DFT results

PBEsol gives trigonal Na$_{2}$IrF$_{6}$ (P-31m) (under 7.5 GPa) a volume of 11.8 Å³ per atom.

evGW0@r2SCAN gives rhombohedral Pb$_{2}$SBr$_{2}$ (R-3m) a calculated lowest direct band-gap energy E$_{dir}$ of 2.382 eV.